With DFT (LDA), we obtain for the (110) surface of Ti4VPd3 in P4/mmm (6.1 Å film) a work function of 3.99 eV.

With HLE16, we obtain for the (11-20) surface of In2Al3P3Sb2 in R3m (6.2 Å film) an ionization energy of 6.13 eV.